DFT results

[r2SCAN] GeO2 (C2, monoclinic) (remark: signs depend on the cell's orientation): d14 coefficient = -8.7 pC/N, d16 coefficient = -1.8 pC/N, d21 coefficient = 1.6 pC/N, d22 coefficient = -2.9 pC/N, d23 coefficient = 1.0 pC/N, d25 coefficient = 1.0 pC/N
[r²SCAN and HSE06] copper zirconium titanium oxide CuZrTiO5 (P212121, orthorhombic) (remark: signs depend on the cell's orientation): d14 coefficient = 5.3 pC/N, d25 coefficient = -1.3 pC/N, d36 coefficient = 0.0 pC/N
[r²SCAN+rVV10 and r²SCAN] SrTeSe2 (Pm, monoclinic) (remark: signs depend on the cell's orientation): d31 coefficient = 3.7 pC/N, d32 coefficient = 12.0 pC/N, d33 coefficient = 4.1 pC/N, d35 coefficient = -71.9 pC/N
[r²SCAN+U and HSE06] strontium iron ruthenium oxide SrFeRuO6 (P312, trigonal) (remark: signs depend on the cell's orientation): d14 coefficient = -2.6 pC/N, d22 coefficient = 0.5 pC/N
[r2SCAN] GaPO3Se (P1, triclinic) (remark: signs depend on the cell's orientation): d21 coefficient = 3.2 pC/N, d22 coefficient = 0.4 pC/N, d23 coefficient = -2.0 pC/N, d24 coefficient = 2.3 pC/N, d25 coefficient = 6.1 pC/N, d26 coefficient = -11.3 pC/N
[r2SCAN] Zn2Sn2AsP3 (C2) (remark: signs depend on the cell's orientation): d14 coefficient = 0.3 pC/N, d16 coefficient = -0.7 pC/N, d21 coefficient = -0.5 pC/N, d22 coefficient = 0.1 pC/N, d23 coefficient = 0.0 pC/N, d25 coefficient = 0.8 pC/N
[r2SCAN] BaGa2GeS6 (P1) (remark: signs depend on the cell's orientation): d21 coefficient = -2.7 pC/N, d22 coefficient = 4.9 pC/N, d23 coefficient = -0.4 pC/N, d24 coefficient = 0.1 pC/N, d25 coefficient = 16.1 pC/N, d26 coefficient = 4.3 pC/N
[r²SCAN+rVV10 and r²SCAN] GaSiAsSe (P3m1) (remark: signs depend on the cell's orientation): d15 coefficient = 4.3 pC/N, d22 coefficient = 0.0 pC/N, d31 coefficient = 0.5 pC/N, d33 coefficient = -0.7 pC/N
[r2SCAN] CdGaON (Pca21) (remark: signs depend on the cell's orientation): d15 coefficient = -6.4 pC/N, d24 coefficient = -8.9 pC/N, d31 coefficient = -3.9 pC/N, d32 coefficient = -5.1 pC/N, d33 coefficient = 9.9 pC/N
[r²SCAN+rVV10 and r²SCAN] InPSe2S2 (C2, monoclinic) (remark: signs depend on the cell's orientation): d14 coefficient = -1.1 pC/N, d16 coefficient = -4.0 pC/N, d21 coefficient = 8.5 pC/N, d22 coefficient = -5.6 pC/N, d23 coefficient = -4.8 pC/N, d25 coefficient = -10.9 pC/N
[r²SCAN+U+rVV10 and HSE06] V6O5F19 (Cm) (remark: signs depend on the cell's orientation): d31 coefficient = 20.1 pC/N, d32 coefficient = -13.4 pC/N, d33 coefficient = 10.4 pC/N, d35 coefficient = 3.1 pC/N
[r²SCAN+rVV10 and r²SCAN] LiBrO4·3H2O (P63mc, hexagonal) (remark: signs depend on the cell's orientation): d15 coefficient = 0.4 pC/N, d31 coefficient = -0.1 pC/N, d33 coefficient = -3.7 pC/N
[r²SCAN+U and HSE06] Ca4MgNi3Si8O24 (C2) (remark: signs depend on the cell's orientation): d14 coefficient = -0.6 pC/N, d16 coefficient = -0.1 pC/N, d21 coefficient = 0.1 pC/N, d22 coefficient = -0.3 pC/N, d23 coefficient = 0.1 pC/N, d25 coefficient = -0.1 pC/N
[r2SCAN] Na3Y(CO3)3 (Ama2, orthorhombic) (remark: signs depend on the cell's orientation): d15 coefficient = -3.5 pC/N, d24 coefficient = -8.1 pC/N, d31 coefficient = -1.5 pC/N, d32 coefficient = -2.7 pC/N, d33 coefficient = 3.3 pC/N
[r2SCAN] Sr2Zn2O2SeS (P3m1, trigonal) (remark: signs depend on the cell's orientation): d15 coefficient = -12.4 pC/N, d22 coefficient = 0.7 pC/N, d31 coefficient = -4.3 pC/N, d33 coefficient = 7.3 pC/N
[r²SCAN and HSE06] MnAl2SeS3 (P1, triclinic) (remark: signs depend on the cell's orientation): d21 coefficient = -0.1 pC/N, d22 coefficient = 0.0 pC/N, d23 coefficient = 0.0 pC/N, d24 coefficient = 0.6 pC/N, d25 coefficient = 3.6 pC/N, d26 coefficient = -0.3 pC/N